Calculated properties

rutile-structured TiO₂ with Ti-site co-substitution of 1 Sr and 2 Ta per 8-f.u. supercell, most stable of the configurations tested, unstressed, monoclinic Cm by PBEsol (remark: not checked against measurements) -> min. optical phonon freq. at Γ (24 atoms/cell, no NAC) 56 cm⁻¹, highest zone-centre optical phonon frequency in the 24-atom cell without LO-TO splitting 874 cm⁻¹
superlattice of alternating rutile TiO₂ and ZrO₂ layers in the (001) orientation, 3 and 1 cation planes in turn, stress-free, space group Imma by PBEsol (remark: not checked against measurements) -> min. optical phonon freq. at Γ (24 atoms/cell, no NAC) 48 cm⁻¹, highest zone-centre optical phonon frequency in the 24-atom cell without LO-TO splitting 797 cm⁻¹